crystal, space group, case, method, remark, result
diamond cubic silicon, -, "pair made of a hydrogen interstitial and a carbon interstitial, charge -1, C1 symmetry, local vibrational mode: the highest of 6, mainly a stretch of C-H", DFT (r2SCAN), -, single-mode anharmonic fundamental ν_01 2777 cm⁻¹; ν_anh(0→2) 5395 cm⁻¹; ν_anh(0→1) with D replacing H 2066 cm⁻¹; frequency ratio r = ω_H/ω_D including anharmonicity 1.344; (ν_anh − ν_harm)/ν_harm -5.1 %
the gas-phase reaction Si(CH3)3(OCH(CH2N(CH3)2)(CH3)) → CH3CHCHN(CH3)CH3 + Si(CH3)3(OH), -, -, ωB97M-V//PBE0-D3(BJ), not checked against measurements, enthalpy change for the reaction at 298 K 41.0 kJ mol⁻¹
Ag–H bond scission on electron attachment to gas-phase AgH giving Ag⁻ and neutral H, -, -, r²SCAN-D4//ωB97X-D3(BJ), not checked against measurements, thermochemical threshold at 0 K 1.11 eV
bare (111) face of copper, -, "reaction [C4H9S]* + Hf(OiPr)4 → OiPr* + [C4H9S]Hf(OiPr)3* (Hf(OiPr)4 = tetraisopropoxohafnium) at a full inhibitor layer of butanethiol (bound by BuSH → C4H9S* + ½ H2; 6.1 per nm²), 1.48 nm² cell, gas at 10 Pa", transition-state theory on optB88-vdW//r²SCAN+rVV10, "not checked against measurements; a higher saddle may lie on the way; a product has no bond to the surface, and might desorb; a surface atom is drawn up, over an unknown barrier; an inhibitor lifts off the surface, over an unknown barrier; an unconfirmed saddle; the product can fall back, so it assumes a further step that takes 1 s; the separated products may be too high; with estimated vibrations", "log10 of the net rate per site in s⁻¹ at 150 °C, for this reaction in the absence of competing ones -33.2; log10 of the net rate per site in s⁻¹ at 250 °C, for this reaction in the absence of competing ones -30.2; log10 of the net rate per site in s⁻¹ at 350 °C, for this reaction in the absence of competing ones -28.1"
AsGaIn≡As• defect near the interface of Al2O3 on As-ended In0.5Ga0.5As(001), -, "1.4 Å into the In0.5Ga0.5As from interface 2, the lower As-terminated (001) face of In0.5Ga0.5As against Al2O3, total charge 0, reaction: As• + NH3 → As-NH2 + H", r²SCAN + harmonic transition-state theory, "one path at one site in one model; the bonds that change differ from those named; the released atom ends up bonded, not free; the products have a lower arrangement; only H's modes are counted, with one too many at the saddle; no tunnelling; not checked against measurements", "k_r,H/k_r,D at 125 °C 1.4; k_r,H/k_r,D at 400 °C 1.2"
Ru segregant at the Ta-terminated Cu(111)/WC-type TaN(0001) coincidence interface, -, "substituting for Cu 1.1 Å from the interface plane, one solute atom per 0.66 nm², matched at 4:3 surface cells, rotated by 30°, TaN strained by -0.6% and -0.6%", DFT (r2SCAN), "not checked against measurements; an idealized interface, with no sites tried inside the TaN", energy change on moving the solute from a substitutional site in bulk Cu to the segregation site -0.53 eV
surface reaction cyclo[CH2CH2CH2CH2CH2CH2CH2CH2](ads) → cyclo[CH2CH2CH2CH2CH2CH2CH2CH](ads) + H(ads) on Ir(211), -, -, harmonic transition-state theory on RPBE//rev-vdW-DF2, "the reactant is unbound in this method, so this means little", log10 k_f(200 °C) in s⁻¹ 9.6; log10 k_f(300 °C) in s⁻¹ 10.2; log10 k_f(400 °C) in s⁻¹ 10.6
the gas-phase ligand exchange TaBr5 + AlH3 → TaHBr4 + AlH2Br, -, -, CCSD(T)//ωB97X-D3(BJ), not checked against measurements, molar reaction enthalpy Δ_rH at T = 298 K -47.9 kJ mol⁻¹
amorphous Si3N4 with 4.3 NH2 and 4.3 NH per nm², -, "(cyclopentadienyl)trimethoxohafnium adsorbed on a full inhibitor layer of acetylacetone (enol) (bound by Hacac + NH2* → C5H7O2* + NH3; 3.4 per nm²), 1.16 nm² cell", ωB97M-V//r²SCAN+rVV10, not checked against measurements; one patch of a glass that a learned potential made; the slab has a lower form, molecular adsorption energy (negative if bound) -0.93 eV
"gas-phase electron–CFClBrI collision process yielding the CFClBr⁺ fragment ion, a neutral I atom and 2 free electrons", -, -, r²SCAN-D4//ωB97X-D3(BJ), -, thermochemical threshold at 0 K 9.82 eV
Pd2LaSi2, No. 139, r2SCAN structure, r²SCAN + Boltzmann transport with a constant mean free path, not checked against measurements, "transverse orbital magnetoresistance ratio averaged over three axes for field times mean free path of 100 T nm 0.79 %; transverse orbital magnetoresistance ratio averaged over three axes for field times mean free path of 1000 T nm 20 %; orbital Δρ/ρ (B ∥ I, three-axis average, Bℓ = 100 T nm) 0.25 %; orbital Δρ/ρ (B ∥ I, three-axis average, Bℓ = 1000 T nm) 9.5 %"
reaction NHNH* → 2 NH* on N-terminated ε-TaN(10-11), -, -, harmonic transition-state theory on rev-vdW-DF2, this method missed its lab check on barriers, log10 k_f(200 °C) in s⁻¹ 4.6; log10 k_f(300 °C) in s⁻¹ 6.2; log10 k_f(400 °C) in s⁻¹ 7.3; log10 of the backward rate constant in site⁻¹ s⁻¹ at 300 °C and unit coverages -12.4; log₁₀ of the surface reaction probability per collision from the gas phase at 300 °C 0.0
amorphous InGaZnO4 of low density (5.53 g/cm³), -, "In atom (bonded to 5 O; 4.00 Å from the defect) at an O vacancy holding one H (charge +1; as H on metal; the missing O was bonded to 1 Ga and 2 Zn; nearest metals Zn at 2.1 Å, Ga at 2.2 Å, Zn at 2.5 Å, Zn at 3.3 Å and Ga at 3.8 Å)", DFT (r2SCAN), "not checked against measurements; a learned potential made the glass; includes a lasting rearrangement of the glass; without the cell's charged background, about 0.2 eV higher per unit of positive charge; with the core hole its sign may differ", initial-state ΔBE(In 1s) vs. the In mean in the defect-free film 0.25 eV; defect-induced initial-state shift in the In 1s binding energy of the same atom 0.35 eV
sp²-bonded amorphous BN, -, "reaction B-N + NH3 → B-NH2 + H-N of one molecule with one B-N bond, at one 1.51 Å bond picked for a low transition state and for a low product, with the attacked B bonded to 3 N, and the leaving N to 3 B at angles of 105° and 135° to the bond, in the product", r²SCAN+rVV10, the glass is a bond-switching model, Bader effective charge of the B being attacked 2.28 e; Bader charge on the leaving N atom -1.92 e; q_Bader(N of the molecule) -1.62 e; Bader charge on the transferred H atom 0.43 e
monoclinic hafnium oxide, -, arsenic interstitial, DD-RSH-CAM, -, nearest-neighbor As-O distance (charge state +5) 1.73 Å; nearest-neighbor As-O distance (charge state +3) 1.71 Å; nearest-neighbor As-O distance (charge state +1) 2.04 Å; nearest-neighbor As-O distance (charge state -1) 1.88 Å; nearest-neighbor As-Hf distance (charge state -3) 2.49 Å
clean GaN(0001)-2×2 with Ga adatoms, -, "band of the Ga-H stretch of GaH bonded to three N (one mode per cell) at the reacting site after the step H2(g) → H* + H* (at an adatom and the nearest rest atom (bare Ga and bare Ga)), 1.0 nm² cell", r²SCAN+rVV10, the product may have lower forms, "mean bond distance of the stretching bonds 1.551 Å; interatomic force constant along the bond axis, from the Cartesian Hessian 12.8 eV/Å²"
SiF3 adsorbed on the Si-terminated CoSi2(111) surface, -, -, rev-vdW-DF2, -, "shortest Si-Co distance (adsorbate Si, surface Co) 2.29 Å; nearest-neighbour distance from adsorbate Si to surface Si 2.92 Å; F–Si bond distance in the adsorbate 1.61 Å"
interstitial H near the interface of SiO2 on Si(001) under 1.5% biaxial tension, -, "8.2 Å into the Si from interface 1, bonded to 2 Si at charge +1, bonded to 1 Si at charge -1", hybrid DFT (HSE06), one site in one model; shallow levels aren't counted, thermodynamically stable charge state with the Fermi level at the Si valence band maximum 1 e; q at E_F = E_CBM of Si -1 e
Si-N hydrolysis step in acidic wet etching of SiCN (modeled by the Si(NH2)3-NHCH3 cluster) with aqueous H3O⁺, -, "3 further explicit waters, etchant at 1 mol/L, associative path", ωB97M-V/SMD//B3LYP-D4, this method missed its lab check, "ΔG(separated reactants → reactant complex) at 25 °C -34.3 kJ mol⁻¹; Gibbs free energy change at 25 °C from the separated reactants to transition state 1 (Si-O bond-forming step) -12.3 kJ mol⁻¹; Gibbs free energy of the first intermediate (adduct) relative to the separated reactants at 25 °C -23.5 kJ mol⁻¹; free energy of the second transition state (3 hydrogen transfers) with respect to the isolated reactants at 25 °C -9.6 kJ mol⁻¹; Gibbs free energy of the second intermediate (adduct) relative to the separated reactants at 25 °C -96.7 kJ mol⁻¹; G_rel of the 3rd TS (Si-N bond-breaking step, T = 25 °C, zero at isolated reactants) -55.1 kJ mol⁻¹"
H2 interstitial in amorphous Ga2O3, -, mean over sites beside voids, HSE06 + transition-state theory with r²SCAN prefactors, a learned potential made the glass; not checked against measurements, "log10 of the per-second rate, lowest barrier, for H2 → metal-site H + hydroxyl at charge 0 and 100 °C 0.2; log10 of the per-second rate, lowest barrier, for H2 → metal-site H + hydroxyl at charge 0 and 250 °C 3.5; log10 of the per-second rate, lowest barrier, for H2 → metal-site H + hydroxyl at charge 0 and 400 °C 5.4"
"SiCl2 adsorbed on bare Ge(100), with buckled dimers (p(2×2))", -, "coverage 0.78 per nm², intact", rev-vdW-DF2//r²SCAN+rVV10, the same calculation in r2SCAN+rVV10 missed its lab check, "adsorption energy, negative when adsorption is favourable -1.83 eV"
gaseous SnH2I⁺, -, "singlet, cation of: dihydridoiodotin", ωB97X-D3(BJ), -, Sn–H distance (center to ligand) 1.679 Å; internuclear separation R(Sn–I) 2.530 Å; angle H-Sn-H 123 deg; θ(H–Sn–I) 118 deg
gas-phase reaction [GaMe2Cl]2 → 2 GaMe2Cl, -, -, ωB97M(2)//PBE0-D3(BJ), -, 298 K dissociation enthalpy 108.5 kJ mol⁻¹
"Si0.5Ge0.5(100), with OH on each dimer's Si and H on its Ge, on alternate sides of the row", -, "etch step (*Ge)2(*GeH)Si(OH) + HF(g) + HF(g) → (*Ge)2(*GeH)SiF + HF(g) + H2O(g) (HF replacing OH, with a second HF as the proton's relay), at the Si that starts bonded to O at 1.66, Ge at 2.39, Ge at 2.39 and Ge at 2.46 Å, whose 1.66 Å bond breaks, 1.22 nm² cell", transition-state theory on rev-vdW-DF2//r²SCAN+rVV10, r2SCAN+rVV10 missed its lab check on barriers; one random arrangement of the alloy, log₁₀[k(25 °C)/s⁻¹] for reaction from the adsorbed complex 0.1; log₁₀[k(250 °C)/s⁻¹] for reaction from the adsorbed complex 5.0; log₁₀[k(600 °C)/s⁻¹] for reaction from the adsorbed complex 7.6